Calculated properties

1. Pb7Sn (space group No. 156): GGA-PBEsol density of states within about 0.2 eV of the Fermi energy 0.288 states/eV per atom, G_Hill 8.80 GPa, polycrystalline Young's modulus (Hill) 24.13 GPa, elastic stiffness constant C11 43.73 GPa, elastic stiffness constant C12 25.39 GPa, elastic stiffness constant C13 23.02 GPa
2. TaNb2CN2 (space group P-6m2): GGA-PBEsol density of states within about 0.2 eV of the Fermi energy 0.404 states/eV per atom, Drude ħω_p (rms average over x, y and z) 3.990 eV, basal-plane Drude plasma energy ħω_p 4.710 eV, (ρλ)_avg over directions 13.60 10⁻¹⁶ Ω m², ρλ perpendicular to the c-axis 10.10 10⁻¹⁶ Ω m², c-axis resistivity scaling figure of merit (ρ0λ) 44.25 10⁻¹⁶ Ω m²
3. 1T-TiSe2: LDA (VWN) density of states within about 0.2 eV of the Fermi energy 0.332 states/eV per atom, average Fermi velocity 4.251 10⁵ m/s
4. WMoCo6 (space group No. 187), external pressure of 20 GPa: GGA-PBEsol density of states within about 0.2 eV of the Fermi energy 0.995 states/eV per atom, maximum atom-resolved spin moment 0.000 μ_B, DOS spin polarization near EF 1.73 %
5. Pb2Rh2O5 (space group P4/mmm): PW91 density of states within about 0.2 eV of the Fermi energy 0.752 states/eV per atom
6. L10 FeNi (space group P4/mmm): r²SCAN density of states within about 0.2 eV of the Fermi energy 0.603 states/eV per atom, average Fermi velocity 5.307 10⁵ m/s, DOS spin polarization near EF -56.32 %, G_Hill 78.54 GPa, polycrystalline Young's modulus (Hill) 207.4 GPa, elastic stiffness constant C11 346.2 GPa
7. Mo2Ta2CN3 (space group No. 156): PW91 density of states within about 0.2 eV of the Fermi energy 0.315 states/eV per atom
8. Hf2V2CN3 (space group No. 12): GGA-PBE density of states within about 0.2 eV of the Fermi energy 0.525 states/eV per atom
9. TaV (space group Cmmm): vdW-DF-cx density of states within about 0.2 eV of the Fermi energy 1.641 states/eV per atom, average Fermi velocity 4.029 10⁵ m/s
10. SbGa2P3 (space group No. 119): GGA-PBE density of states within about 0.2 eV of the Fermi energy 0.408 states/eV per atom
11. Sr2NbSnO6 (space group No. 225): LDA density of states within about 0.2 eV of the Fermi energy 0.199 states/eV per atom
12. Sn2Pb3Si3 (space group No. 160), (0001) plane strained biaxially by -2%: GGA-PBE (remark: doubtful: the k-mesh, or the interpolation on it, may be too coarse) density of states within about 0.2 eV of the Fermi energy 0.141 states/eV per atom